Calculations on the transition state of the gas-phase ligand exchange Ti(N(CH3)2)4 + SiH2Cl2 → TiH(N(CH3)2)3 + SiHCl2N(CH3)2 (singlet PES, step 2/2) with ωB97X-D3(BJ) yield a Ti–N distance (bond broken in the reaction) of 2.60 Å, a Mayer bond index of the Ti-N bond that the reaction cleaves of 0.15, a Si–H distance (bond broken in the reaction) of 3.14 Å, a Mayer bond index of the Si-H bond that the reaction cleaves of 0.00, a Ti–H distance (bond formed in the reaction) of 1.72 Å and a Ti-H Mayer bond order (bond formed by the reaction) of 0.96.

Calculations on the recoil ejection of Al from the surface of fluorinated (0001) surface of α-Al$_{2}$O$_{3}$, with 5.1 terminal and 5.1 bridging F per nm² (outward normal kick, Al site with 5 Al-O and 1 Al-F bonds to the surface, 3.24 Å down from the uppermost atom, 1.37 nm² surface cell at 0 K) with PBEsol on r2SCAN geometries (remark: not checked against measurements) yield an energy required to fully detach neutral Al without re-optimisation of any atomic positions of 16.31 eV.

With DD-r2SCAN, we obtain for a substitutional tantalum impurity at the hafnium site in ordered Hf$_{0.5}$Zr$_{0.5}$O$_{2}$ in Pc (total spin moment of 0 μB in the +1 charge state and 1 μB in the 0 charge state) an ε(0/+) − E$_{v}$ of 4.99 eV and a donor ionization energy (0/+) of 1.34 eV.

With r2SCAN ΔSCF on r2SCAN+rVV10 geometries, we obtain for a Cl atom (bonded to Ir of the surface) of reacted NbCl5 (split into Cl4Nb (on Ir and O) and Cl (on Ir)) on p(2×2)-O/Ir(111) (0.25 ML, fcc hollow) (surface concentration Γ = 0.98 nm⁻²) (remark: not checked against measurements; other products may be lower) a ΔE$_{B}$(Cl 2p3/2) + Φ(adsorbate-free surface), relative to the average over 5 Cl bonded to Nb in gaseous NbCl$_{5}$ of -3.39 eV, an initial-state part of the Cl 2p3/2 shift (relative to Cl bonded to Nb in gaseous NbCl5, a mean over 5 such atoms, after adding the adsorbate-free surface's work function) of -0.79 eV and a final-state (screening) part of the Cl 2p3/2 shift (relative to Cl bonded to Nb in gaseous NbCl5, a mean over 5 such atoms, after adding the adsorbate-free surface's work function) of -2.60 eV.

With DFT-PBEsol, we obtain for a chromium interstitial in zinc-blende indium monophosphide (in the lowest-energy configuration along its migration path) (remark: the same calculation in r2SCAN missed its lab check) a relaxation volume in charge state +1 with the Fermi level at the valence band maximum of 9.7 Å3 and a defect relaxation volume in charge state +1 at E$_{F}$ = E$_{CBM}$ of 22.5 Å3.

Calculations on the ligand transfer Cl* + CH3COOH → CH3COO* + HCl, which hands CH3COO to a top Mg atom (originally bonded to 5 Cl) on MgCl$_{2}$(10-14) facet (1.56 nm² supercell) with rev-vdW-DF2//r2SCAN+rVV10 (remark: r2SCAN+rVV10 missed its lab check on barriers) yield an activation barrier relative to the adsorbed state of 0.77 eV, an apparent activation barrier relative to the separated reactants of -0.27 eV, an activation energy of the reverse reaction, measured from the adsorbed products of 0.01 eV and an E$_{a}$,overall (largest rise from any state to a later one, incl. desorption) of 1.06 eV.

With PBEsol on r2SCAN geometries, we obtain for Pd on C's site in MoC in P-6m2 (rich limits set by the pure elements or spontaneous vacancies, ignoring other compounds) (remark: not checked against measurements) a solution energy of Pd under Mo-rich conditions, relative to bulk Pd of 6.47 eV and a solution energy of Pd under C-rich conditions, relative to bulk Pd of 6.92 eV.

With ωB97M-V/C-PCM//B3LYP-D4, we obtain for the breaking of the Si-N bond by F⁻(aq) in silicon nitride modeled as the cluster SiF$_{3}$-NHSiH$_{3}$ (associative pathway, 4 additional explicit waters, etchant concentration 1 mol/L) (remark: this method missed its lab check; ωB97M-V's Si-N barriers are far below those from measured etch rates) an overall free-energy barrier ΔG‡ (25 °C, largest climb from the reactants or any earlier minimum) of 41.0 kJ/mol and a per-bond log10 TST rate (rate in s⁻¹) for 1 M etchant at T = 25 °C of 5.6.

Calculations on atomic H adsorbed on Si-terminated CoSi2(111) precovered with 3.4 acac per nm² (1.49 nm² cell, acac: acetylacetonate) with optB88-vdW//rev-vdW-DF2 (remark: the same calculation in rev-vdW-DF2 missed its lab check on clean surfaces; the surface itself rearranges; the layer rearranges into a lower form than its reference) yield a ΔE$_{form}$, H$_{2}$(g) reference of -0.20 eV.

Calculations on oxygen diffusion along the CSL heterointerface of Cu(111) and β-phase Si$_{3}$N$_{4}$(0001) (coincidence-site match of 9:1 surface cells, θ = 0°, Si$_{3}$N$_{4}$ strain -0.3%, -0.3%) with RPBE (remark: the same calculation in r2SCAN missed its lab check; an idealized interface) yield an energy of the segregated solute minus that at its most stable site in bulk Cu of -2.86 eV.

Calculations on a palladium interstitial in Ti (titanium) in P6$_{3}$/mmc with PBEsol on r2SCAN geometries (remark: not checked against measurements) yield a dissolution energy of Pd, referenced to bulk Pd of 1.15 eV.

With RPBE on r2SCAN geometries, we obtain for dissolved In in IrO2 in P42/mnm (rich limits set by the pure elements or spontaneous vacancies, ignoring other compounds) (remark: not checked against measurements; this route is in doubt) an activation energy for interstitial diffusion at equilibrium under Ir-rich conditions, referenced to the most stable site of 5.97 eV and an activation energy for interstitial diffusion at equilibrium under O-rich conditions, referenced to the most stable site of 7.79 eV.

Calculations on AlAs:S (F-43m, N_S = 3.4×10²⁰ cm⁻³, 1.56% of As sites) (periodically doped with neutral impurities, r2SCAN cell parameters from before doping, excluding SOC) with HSE06 on r2SCAN geometries (remark: not checked against measurements) yield a number of free electrons per dopant atom of 1 and a calculated E$_{g}$ (undoped host) of 2.086 eV.

Calculations on a barium substitutional in diamond (carbon) (q = -2, defect density 1×10²⁰ cm⁻³, RTA at 300 K, without phonon-carrier scattering) with HSE06 (partly with r2SCAN force constants) + T-matrix and Boltzmann transport (remark: the same calculation in r2SCAN missed its lab check on dopants that give free carriers; from a small supercell, whose images affect the defect strongly) yield a phonon frequency at 50% cumulative lattice thermal conductivity of 12 THz and a phonon mean free path ℓ at which the normalised accumulated κ is 50% of 150 nm.

With rev-vdW-DF2, we obtain for the band of the C-C stretch of CH bonded to two C and Rh (mixed with the skeletal bend at Rh bonded to two C and 9 Rh; the lower in wavenumber of 2 such; one mode per cell) at the reacting site before the step C5H5* + H* → CpH (earlier: CpH dissociates at a bond to H) on Rh(111) (clean) (1.0 nm² surface cell) (remark: not checked against measurements) an IR intensity per cell with the field normal to the surface of 0.8 km/mol.

With DFT-r2SCAN, we obtain for ZnTe:Li (F-43m, N_Li = 5.6×10²⁰ cm⁻³, 3.12% of Zn sites) (periodically arranged neutral impurities, cell dimensions from r2SCAN+rVV10 for the undoped crystal, no spin-orbit interaction) (remark: not checked against measurements) a p/N$_{A}$ of 1.

Calculations on a substitutional ruthenium impurity at the titanium site in rutile (titanium(IV) oxide) (charge -1, spin 1/2, about D2h symmetry, nucleus: Ru with 6 O at 2.00 to 2.05 Å, part of the defect and with the most spin) with r2SCAN on HSE06 geometries (remark: transition-metal guests' couplings missed their lab check; the orbital term is left out, and may be large) yield an isotropic hyperfine coupling constant a$_{iso}$ for ruthenium-101 of 84.4 MHz and a ¹⁰¹Ru anisotropic hyperfine constant b (A∥ = a + 2b) of 26.6 MHz.

Calculations on a parallel-plate capacitor of wurtzite-type AlN(0001) with both Pt(111) plates grounded (8 cation planes thick, fcc Pt strained to fit the film, abrupt single-domain model, with 1 N added for each outermost cation at its top interface, at the bottom electrode) with PBEsol on r2SCAN+rVV10 geometries (remark: the same calculation in r2SCAN+rVV10 missed its lab check; an electrode reconstructed; includes any change in the interface's bonding) yield an electron barrier with polarization pointing away from the electrode minus that with it pointing toward the electrode of -0.07 eV.

With DFT (LDA), we obtain for a bilayer of GaSe-type GaInS2 (S-Ga-In-S from the bottom) on PtSe2 sliding from AbC AccA to AbC BaaB stacking (sites lettered from the bottom, anions in capitals, strained to a common lattice) (remark: not checked against measurements; the LDA lacks long-range dispersion) an interlayer binding energy (in AbC BaaB stacking) of 11.16 meV/Å².

Calculations on a Zn atom (bonded to 4 O; 3.35 Å from the defect) at an O vacancy holding one H (charge -1; as H on metal; the missing O was bonded to 1 Ga and 2 Zn; nearest metals Zn at 1.4 Å, Ga at 1.6 Å, Zn at 2.3 Å, Zn at 3.2 Å and Zn at 3.3 Å) in amorphous Ga-Zn-O with Ga:Zn = 1:2 with HSE06 on r2SCAN geometries (remark: such values missed their lab check; a learned potential made the glass; metals trap two of the electrons, and in HSE06 such forms are almost never as stable as charge +1) yield a C_Q(⁶⁷Zn) of 32.1 MHz.

With BEEF-vdW on rev-vdW-DF2 geometries, we obtain for an ordered monolayer of the thiol C11H24OS (R-SH → RS* + ½ H2, R = 11-hydroxyundecyl) on unmodified nickel (111) (4.81 × 10¹⁴ molecules/cm², 1 per cell) (remark: not checked against measurements; uncertain by about 0.2 μB) a ΔM$_{spin}$ of the FM slab upon adsorption of -0.5 μB per molecule.

With r2SCAN+rVV10, we obtain for the reaction La* + 3 Htfac(g) → La vacancy holding 3 H + La(tfac)3(g) (tfac = trifluoroacetylacetonate) at a top La atom (originally bonded to 6 O) on pristine (0001) facet of h-La$_{2}$O$_{3}$ (1.20 nm² supercell) (remark: this method missed its lab check on which materials etch) an overall energy of reaction per atom etched of -2.02 eV.

Calculations on the etch step *TaOF2 + *F → TaOF3(g) (the Ta is an adatom, and takes F from the terrace) on F-covered Ta(110) (7.3 F atoms per nm² on the terrace) (1.23 nm² supercell) with r2SCAN+rVV10 (remark: the saddle may be that of another motion) yield a q$_{Bader}$(F, reacting atom) at the TS of -0.72 e.

With LAK on r2SCAN geometries, we obtain for an O atom (neighbours Ga at 1.89 Å (which has 3 O), Zn at 1.94 Å (4 O), Zn at 2.08 Å (4 O), Zn at 2.18 Å (4 O); 3.07 Å from the defect) at an O vacancy holding one H (charge 0; as H on metal; the missing O was bonded to 2 Ga and 1 Zn; nearest metals Ga at 1.8 Å, Ga at 1.8 Å, Zn at 1.9 Å, Zn at 3.3 Å and Zn at 3.4 Å) in amorphous Ga-Zn-O with Ga:Zn = 1:5 (remark: a learned potential made the glass; it may ionize in a larger cell; this form is never the stable one in HSE06) a s-like net spin within the atom's PAW radius of 0.007 electrons and a p spin population ρ$_{p}$ inside the atom's PAW sphere of 0.056 electrons.

Calculations on gaseous CrCp(NH2)⁺ (quartet, cation of: amido(cyclopentadienyl)chromium) with ωB97X-D3(BJ) yield a ZPE of 3.014 eV.

Calculations on interstitial C paired with interstitial N in Co (cobalt metal) in Fm-3m (supercell of 108 sites, pair distance 3.70 Å, 1 shared host neighbour, C with 6 and N with 6 neighbouring Co) with DFT-r2SCAN (remark: not checked against measurements; r2SCAN overstates cobalt's moment) yield a pair binding energy (positive when binding is favorable) of 0.205 eV.

With HSE06-D3(BJ)//r2SCAN+rVV10, we obtain for the reaction O-SiH2(SiH3)* + O3 → O-SiH(SiH3)(OOOH)* (oxidant's insertion; following O-H* + Si3H8 → O-SiH2(SiH3)* + SiH4; the grafted Si is bonded to one O of the surface) on hydroxylated α-cristobalite SiO$_{2}$(101) with 4.9 single silanols per nm² (1.63 nm² supercell) (remark: not checked against measurements) an E$_{ads}$ before reaction (negative = bound) of -0.28 eV, an E$_{rxn}$ (product vs. separated reactants) of -3.68 eV and a reaction energy relative to the separated reactants, product at the best site found of -3.93 eV.

Calculations on a freestanding HfO$_{2}$ membrane with (111) faces and 8 cation layers, derived from the centrosymmetric Pbcn polymorph (clean slab, indexed to a 4.9 × 5.7 × 5.2 Å bulk cell) with LDA on r2SCAN+rVV10 geometries (remark: not checked against measurements; it may have no barrier to the lower form; only metastable) yield a specific surface energy (mean of both faces) of 1.57 J/m², an energy with respect to the bulk monoclinic (P21/c) phase of 480.4 meV per cation and an absolute vacuum-level difference between the two surfaces of 0.00 eV.

Calculations on an added Sc atom in hydrogenated amorphous silicon carbide with 42% H (SiC:H) (total charge +3, E$_{F}$ halfway between the band edges, sample mean over cells with the metal at each cell's lowest-energy site) with DD-PBE0 on r2SCAN geometries (remark: not checked against measurements; the glass is a bond-switching model; charge or spin leaves the guest in some cells; the glass settled further in some cells) yield a solution energy relative to an isolated Sc atom of 0.61 eV.

With HSE06 + one-dimensional multiphonon theory, we obtain for C on O's site in monoclinic ZrO2 in P21/c (on the O site with 4 Zr neighbours at a mean 2.21 Å, net spin 0 μB at charge 0 and 1 μB at charge -1, in a metastable form at charge 0) (remark: one charge is never the lowest (negative U); a lower electronic state was found; the carrier changes its orbital on the way; one vibration describes it poorly; from an extrapolated curve; such values missed their lab check badly, and real capture can be far faster) an electron trapping cross-section at room temperature, direct multiphonon mechanism, trap charge 0 before capture of 2.8e-17 cm², an electron trapping cross-section at 150 K, direct multiphonon mechanism, trap charge 0 before capture of 3.3e-18 cm², an electron trapping cross-section at 450 K, direct multiphonon mechanism, trap charge 0 before capture of 8.7e-17 cm², a C$_{n}$ (300 K, direct multiphonon capture, defect charge q = 0 before capture) of 1.9e-10 cm³/s and a thermal activation energy of σ$_{n}$ near 300 K, electron capture at q = 0 of 0.08 eV.

Calculations on an O atom (neighbours Zn at 1.90 Å (which has 4 O), Ga at 1.91 Å (5 O), In at 2.16 Å (5 O); 2.44 Å from the defect) at interstitial H (charge -1; as H on metal; nearest metals In at 1.9 Å, Ga at 1.9 Å, Zn at 2.0 Å, Ga at 3.1 Å and Ga at 3.3 Å) in amorphous In-Ga-Zn-O (In:Ga:Zn = 1:3:2) with r2SCAN ΔSCF (remark: not checked against measurements; a learned potential made the glass; usually not the lowest form at this charge; without the cell's charged background, about 0.2 eV higher per unit of positive charge) yield a ΔBE(O 1s) relative to the O mean in the defect-free film of -1.02 eV.

Calculations on a substitutional lead impurity at the arsenic site in As$_{2}$Se$_{3}$ (diarsenic triselenide) in C2/m (4i site, CN = 3 (Se), mean d = 2.47 Å) with DD-RSH-CAM yield a minimum Pb–Se interatomic distance in charge state -1 of 2.84 Å and an off-centre displacement of the Pb atom at charge -1 of 0.46 Å.